First-principles data

r²SCAN+rVV10 run on yttrium niobate (22-1)/Cu2CdSiS4(010) finished: work of separation = 0.68 J/m², shortest distance across = 2.03 Å, interface dipole = -0.15 eV
r²SCAN+rVV10 run on Fm-3m LiF(100) on Fm-3m GeTe(100) finished: work of separation = 0.26 J/m², shortest distance across = 3.24 Å, interface dipole = -0.30 eV
r²SCAN with HSE06 band edges run on barium contact on gallium nitride (10-10) (remark: this method failed its lab check) finished: electron barrier = 1.02 eV, hole barrier = 2.13 eV
r²SCAN+rVV10 run on film of palladium(111) on W-ended ditungsten boride (001) finished: spacing = 2.15 Å
r²SCAN+rVV10 with HSE06 band edges run on WTeS/palladium diselenide bilayer (remark: this method failed a lab check: barrier for holes) finished: hole barrier from the lower sheet into the upper = 0.053 eV
r²SCAN+rVV10 run on film of bismuth(0001) on tin dioxide (101) (remark: this method failed a lab check: a work of adhesion's change between two substrates) finished: work of separation = 0.66 J/m², work of adhesion (at most twice the metal's surface energy) = 0.62 J/m², contact angle = 0 degrees
r²SCAN+rVV10 with HSE06 band edges run on TaRu(110)/Ba3P2O8(01-15) contact (remark: this method failed a lab check: a barrier's change between two metals on one substrate) finished: electron barrier = 1.90 eV, hole barrier = 5.15 eV
r²SCAN+rVV10 run on cadmium telluride (110)/silicon(110) finished: work of separation = 1.30 J/m², shortest distance across = 2.48 Å, interface dipole = -0.69 eV
HSE06 run on P-4m2 AlInAs2(001) [zincblende (100)] on F-43m CuI(100), fit 2 (remark: not checked against measurements) finished: valence offset (film less substrate) = 0.44 eV, conduction offset (film less substrate) = -0.69 eV
r²SCAN+rVV10 with HSE06 band edges run on F-43m BP(100) on Pmc21 ScAlN2(010) [wurtzite (10-10)] finished: valence offset (film less substrate) = 2.31 eV, conduction offset (film less substrate) = 0.05 eV
r²SCAN+rVV10 run on zinc orthostannate (011) [spinel (111)]/Ge2ON2(100) finished: work of separation = 2.98 J/m², shortest distance across = 1.77 Å, interface dipole = -2.57 eV
r²SCAN+rVV10 run on Ba3SnO(111)/hexagonal molybdenum ditelluride (0001) finished: shortest distance across = 3.44 Å, interface dipole = -1.60 eV